Formula	Case	Method	Remark	Result
R-3 BiI3(0001) on Pnnm InS(010)	-	r²SCAN+rVV10 with HSE06 band edges	-	valence offset (film less substrate) -0.08 eV
cubic K2O(111) with an orthorhombic MoO3(100) overlayer	-	r²SCAN+rVV10	-	work of separation 0.94 J/m²; shortest distance across 2.66 Å; interface dipole 4.44 eV
Li(110)/fluorite-type CaF2(110) stack	-	r²SCAN+rVV10 with HSE06 band edges	-	electron barrier 2.01 eV
crystalline Ru3Tc on amorphous HfO2 with 2 O/nm² between them	-	DFT-r2SCAN	a learned potential made the glass	work function of the parted electrode 5.310 eV; unrelaxed work of separation 1.783 J/m²
hexagonal Ti(0001) with a rhombohedral YOF(01-12) overlayer	-	r²SCAN+rVV10	an idealized interface; this method failed its lab check	inverse interface capacitance with relaxed ions -1.3 m²/F; added equivalent oxide thickness with relaxed ions -0.4 Å
C2/m Al2O3(100) on Pnma SrRuO3(010)	-	r²SCAN+rVV10	an idealized interface; this method failed its lab check	inverse interface capacitance with frozen ions 2.4 m²/F; added equivalent oxide thickness with frozen ions 0.8 Å
aluminum impurity on the Si site at the C49 TiSi2(010)/Si(001) interface	0.84×10¹⁴ atoms/cm²	DFT-r2SCAN	a nearly equal site gives another shift; the contact is strongly strained; an idealized interface; this method failed its lab check	segregation energy (from the interior of Si) -1.10 eV; segregation energy (from the interior of C49-TiSi2) -0.24 eV
Ir(111)/monoclinic tungsten trioxide-type WO3(010) stack	-	r²SCAN+rVV10 with HSE06 band edges	-	electron barrier 0.10 eV
film of Lu3Cd on a-ZrO2	-	r²SCAN with HSE06 band edges	a learned potential made the glass; doubtful	hole barrier 4.288 eV
tetragonal BaTe3(001)/orthorhombic InGaN2(100) [wurtzite (11-20)]	-	r²SCAN+rVV10 with HSE06 band edges	-	valence offset (film less substrate) 0.18 eV; conduction offset (film less substrate) -0.03 eV
GeSe on TiNBr	-	r²SCAN+rVV10	unreliable, as it has next to no gap	binding energy 14.94 meV/Å²; spacing 3.378 Å; interface dipole -0.595 eV
film of crystalline W3Rh on a-HfO2, with 2 O/nm² at the interface	-	r²SCAN with HSE06 band edges	a learned potential made the glass; doubtful	hole barrier 3.64 eV
W5Si3/c-BN(001) Schottky junction	-	r²SCAN with HSE06 band edges	this method failed its lab check	electron barrier 2.93 eV; hole barrier 2.86 eV
P4/mmm FePt(001) on Fm-3m SnF3(100)	-	r²SCAN+rVV10	-	shortest distance across 2.02 Å; interface dipole -0.07 eV
a-Be2Y2O5/ML MoS2	-	DFT-r2SCAN	a learned potential made the glass; this method failed its lab check	insulator density 4.353 g/cm³; insulator's optical permittivity 3.491
cubic CoO(100) with a face-centered cubic Pb(110) overlayer	-	r²SCAN+rVV10	-	shortest distance across 2.85 Å; interface dipole 0.20 eV
C15 PrPt2(110) contact to tetragonal CuAlSe2(110)	-	r²SCAN+rVV10 with HSE06 band edges	this method failed a lab check: a barrier's change between two metals on one substrate; 4f levels left out	electron barrier 1.16 eV; hole barrier 1.15 eV
La(111)/MnP-type NiSi(210) stack	-	r²SCAN+rVV10	-	spacing 1.66 Å
NiSb on Ga2AsSb(001)	-	r²SCAN with HSE06 band edges	this method failed a lab check: a barrier's change between two contacts on one III–V crystal; this method failed a lab check: a barrier's change between two nitrides or other such compounds on Si or Ge	electron barrier 0.20 eV; hole barrier 0.22 eV
Zn/AlGaN2(000-1) Schottky junction	-	DFT-r2SCAN	-	interface energy 1.51 J/m²
Pm-3m PdCu3(100) on Pa-3 RuS2(100)	-	r²SCAN+rVV10 with HSE06 band edges	this method failed a lab check: a barrier's change between two metals on one substrate	electron barrier 0.17 eV; hole barrier 1.58 eV
a-Ga0.8Al0.2O1.5/4H-SiC	-	r²SCAN with hybrid band edges	a learned potential made the glass	hole barrier 2.715 eV
VZn3 on ZnO(10-10)	-	r²SCAN with HSE06 band edges	this method failed its lab check	electron barrier 0.00 eV; hole barrier 2.50 eV
film of crystalline Ru3Hf on a-ZrO2	-	DFT-r2SCAN	a learned potential made the glass	work function of the parted electrode 4.014 eV; unrelaxed work of separation 3.401 J/m²